Within GGA-PBEsol, the (11-20) surface of TaCu (R-3m) (9.7 Å film) is found to have a work function of 3.85 eV.
The (100) surface of Ni2InSb (Pmn21) (7.6 Å film) was studied in GGA-PBEsol, where its work function equals 4.47 eV.
The (0001) facet of PbTi₃ (P6₃/mmc) (film thickness 7.0 Å) was studied in LDA, where its work function equals 4.44 eV.
The (1 1 0) facet of Li₉Al₄ (P1̄) (film thickness 13.0 Å) was studied in GGA-PBE, where its work function equals 3.68 eV.